Calculated properties

compound; system; theory; remark; net magnetic moment [μB per atom]
VSn3S8; ultrathin sheet, strained +3% along both in-plane axes; PBE; doubtful: the cells may be in different spin or electronic states, so their differences needn't come from the stated change; 0.08